DFT results

Tl6SCl4 [P4/mnc], (100) surface, ending in Tl (out of TlCl2) over 2 Cl (out of TlCl2) and Tl by r2SCAN+rVV10 => outer atoms move out from slab middle (Tl) -0.21 Å
Ba2TmNbO6 [Fm-3m, #225], N atom occupying an O lattice site by r2SCAN with HSE06 band edges (remark: further charges may be stable) => emission width at 300 K (electron capture at charge 0) 0.70 eV
CsReO4 [Pnma], (001) surface, ending in 2 O over Cs by r²SCAN => outer atoms move out from slab middle (O) -0.11 Å
ScRh3Si7 [R-3c, #167], dilute B atom occupying a Si lattice site by r²SCAN => heat of solution at saturation 1.40 eV, change of volume -6.5 Å³ per solute atom